Computed values

When unstrained Sb2O5 (phase not stated) is measured, the refractive index is 2 (mean index). Sb$_2$O$_5$ (antimony(V) oxide) [Fdd2, #43] ((001) biaxial strain, ε = -1%) was studied in r²SCAN, where its min. optical phonon freq. at Γ (imag. as negative) equals 82.82 cm^-1, its mean electronic dielectric constant ε$_∞$ equals 3.866 and its long-wavelength index of refraction (isotropic average) equals 1.966.